Computed values

Task: estimate the HSE06 result for the (11-20) surface of La2AuZnSi2 (space group P-6m2) (6.4 Å film).
Answer: work function Φ 3.71 eV

Q: What does r2SCAN+rVV10 give for SrCo$_2$N$_2$(101) (space group I4/mcm, tetragonal) (12.1 Å thick)?
A: The work function Φ is 3.71 eV.